DFT results

compound	symmetry	functional	K/μ	compressional wave velocity [km/s]	shear wave velocity [km/s]	mean sound speed [km/s]	T_Debye [K]	κph,min [W m-1 K-1]
ordered ZnGe0.5Si0.5N2	I-42m	DFT (r2SCAN)	1.80	8.02	4.53	5.04	680	2.0
Cl10La6Os	P-1	r²SCAN+rVV10	1.79	3.17	1.79	1.99	192	0.39